Calculated properties

DFT (r2SCAN) predicts that a neutral oxygen monovacancy (2-fold site) in NaBiHf<sub>2</sub>O<sub>6</sub> in #146 (vs. pure elements, 40 atoms/cell) has a formation energy of 5.42 eV.
DFT (PBEsol) predicts that a neutral native palladium interstitial in LaPd<sub>4</sub>P<sub>2</sub> in #136 (vs. pure elements, 28 atoms/cell) has a formation energy of 2.56 eV.
DFT (r2SCAN) gives a neutral Mn vacancy in MnHgSe2 in P63/mmc (32-atom cell, from the pure elements) a formation energy of 4.09 eV.
DFT (r2SCAN) predicts that a neutral cobalt monovacancy in CoCuAl in #11 (vs. pure elements, 24 atoms/cell) has a formation energy of 1.16 eV.
SevenNet-l3i5 (machine-learned potential) gives a neutral oxygen monovacancy in Sr<sub>2</sub>TiOsO<sub>6</sub> in #225 (vs. pure elements, 40 atoms/cell) a formation energy of 4.11 eV.
DFT (r2SCAN) gives a neutral arsenic monovacancy (site 2 of 3) in In<sub>2</sub>Ga<sub>4</sub>As<sub>5</sub>Sb in #5 (vs. pure elements, 24 atoms/cell) a formation energy of 2.91 eV.
DFT (PBEsol) predicts that a neutral chlorine monovacancy in NaICl<sub>2</sub> in #166 (vs. pure elements, 28 atoms/cell) has a formation energy of 1.66 eV.
hybrid DFT (HSE06) predicts that a neutral silicon monovacancy in TiWSi in #62 (vs. pure elements, 24 atoms/cell) (remark: doubtful: it includes the strain energy of another functional's geometry) has a formation energy of 4.04 eV.
hybrid DFT (HSE06) predicts that a neutral beryllium monovacancy (10-fold site) in Be<sub>17</sub>Zr<sub>2</sub> in #166 (38-atom host supercell, Be-rich regime) (remark: doubtful: it includes the strain energy of another functional's geometry) has a formation energy of 2.11 eV.
DFT (PBEsol) predicts that a neutral magnesium-on-cadmium antisite (site 1 of 5) in Mg<sub>2</sub>Cd<sub>5</sub>STe<sub>6</sub> in #8 (vs. pure elements, 28 atoms/cell) has a formation energy of -1.17 eV.
DFT (r2SCAN) predicts that a neutral fluorine monovacancy (site 2 of 6) in Ag<sub>3</sub>SbF<sub>12</sub> in #2 (vs. pure elements, 32 atoms/cell) has a formation energy of 1.88 eV.
hybrid DFT (HSE06) gives a neutral platinum monovacancy (site 1 of 7) in Pt<sub>11</sub>Al<sub>5</sub> in #10 (32-atom host supercell, Pt-rich regime) (remark: doubtful: it includes the strain energy of another functional's geometry) a formation energy of 2.04 eV.
MS1 gives a neutral Sb vacancy (8-fold site) in YbMnSb2 in P4/nmm (32-atom cell, from the pure elements) (remark: doubtful: it includes the strain energy of another functional's geometry) a formation energy of 0.61 eV.
DFT (PBEsol) predicts that a neutral Ir-on-Al antisite in Ir7Al in Fm-3m (32-atom cell, Al-rich) has a formation energy of 2.12 eV.
DFT (LDA) gives a neutral Ga vacancy in Ga2Al3Sb5 in I-4m2 (30-atom cell, from the pure elements) (remark: doubtful: it includes the strain energy of another functional's geometry) a formation energy of 2.75 eV.
hybrid DFT (HSE06) gives a neutral iodine monovacancy (site 2 of 2) in LaBrI<sub>2</sub> in #11 (vs. pure elements, 32 atoms/cell) (remark: doubtful: it includes the strain energy of another functional's geometry) a formation energy of 3.01 eV.
DFT (r2SCAN) gives a neutral lanthanum monovacancy (site 2 of 3) in La<sub>5</sub>As<sub>4</sub>Bi in #166 (vs. pure elements, 40 atoms/cell) a formation energy of 6.04 eV.
DFT (PBEsol) gives a neutral tungsten-on-niobium antisite in TiNbWAl in #216 (vs. pure elements, 32 atoms/cell) a formation energy of 0.38 eV.
DFT (r2SCAN) predicts that a neutral Al interstitial in HfPt5Al in P4/mmm (28-atom cell, from the pure elements) has a formation energy of -2.19 eV.
DFT (PBEsol) gives a neutral cobalt monovacancy in RuIrCo in #107 (vs. pure elements, 27 atoms/cell) a formation energy of 2.19 eV.
r2SCAN+D3(BJ) gives a neutral selenium monovacancy (site 5 of 5) in ordered Hf<sub>0.5</sub>Zr<sub>0.5</sub>Se<sub>1.25</sub>Te<sub>0.75</sub> in #156 (vs. pure elements, 36 atoms/cell) a formation energy of 4.28 eV.
SevenNet-0 (machine-learned potential) predicts that a neutral F vacancy (next to 2 Y) in NaLiY2F8 in Cmcm (24-atom cell, from the pure elements) has a formation energy of 6.28 eV.
DFT (PBEsol) predicts that a neutral iron monovacancy in Sr<sub>2</sub>FeO<sub>3</sub> in #71 (vs. pure elements, 30 atoms/cell) (remark: doubtful: the cell isn't fully relaxed) has a formation energy of 0.05 eV.
DFT (LDA) gives a neutral tellurium monovacancy (site 1 of 2) in Y<sub>8</sub>BTe<sub>4</sub>S<sub>3</sub> in #166 (vs. pure elements, 32 atoms/cell) (remark: doubtful: it includes the strain energy of another functional's geometry) a formation energy of 4.01 eV.
OFR2 gives a neutral lithium monovacancy in LiCuAl<sub>2</sub>Se<sub>4</sub> in #82 (vs. pure elements, 64 atoms/cell) (remark: doubtful: it includes the strain energy of another functional's geometry) a formation energy of 2.69 eV.
r2SCAN+rVV10 gives a neutral native scandium interstitial in Ba<sub>3</sub>Sc<sub>2</sub>WO<sub>9</sub> in #164 (vs. pure elements, 30 atoms/cell) a formation energy of 3.49 eV.
PET-MAD-S 1.6 (machine-learned potential) gives a neutral scandium monovacancy (next to 2 Sb and 4 Te) in Sc<sub>5</sub>SbTe<sub>4</sub> in #87 (vs. pure elements, 30 atoms/cell) a formation energy of 0.77 eV.
WC predicts that a neutral native nitrogen interstitial in Hf<sub>4</sub>ZnN<sub>2</sub>S in #187 (vs. pure elements, 32 atoms/cell) (remark: doubtful: it includes the strain energy of another functional's geometry) has a formation energy of -1.55 eV.
DFT (PBEsol) predicts that a neutral oxygen monovacancy (next to 1 Al, 1 Ga and 2 Ni) in NiGaAlO<sub>4</sub> in #74 (vs. pure elements, 28 atoms/cell) (remark: not the ground state) has a formation energy of 4.19 eV.
hybrid DFT (HSE06) predicts that neutral lithium at an interstitial site in Na<sub>2</sub>Te<sub>3</sub>Mo<sub>3</sub>O<sub>16</sub> in #5 (vs. pure elements, 24 atoms/cell) has a formation energy of -1.50 eV.
MACE-MPA-0 (machine-learned potential) predicts that a neutral yttrium-on-silver antisite in CaY<sub>2</sub>Ag<sub>6</sub> in #191 (vs. pure elements, 27 atoms/cell) has a formation energy of 0.87 eV.
DFT (LDA) gives a neutral zinc monovacancy (8-fold site) in Ca<sub>2</sub>AgZn<sub>5</sub> in #11 (vs. pure elements, 32 atoms/cell) (remark: doubtful: it includes the strain energy of another functional's geometry) a formation energy of 1.21 eV.